First-principles data

We ran PBEsol on Nb3Ti4ZrN8 (R3m) (at 5 gigapascals) and found that its DOS near E_F (about ±0.4 eV) is 0.399 states/eV per atom.
When Ga3B3N5As (P3m1) (at 0.5 gigapascals) is calculated with LDA, the DOS near E_F (about ±0.4 eV) is 0.118 states/eV per atom.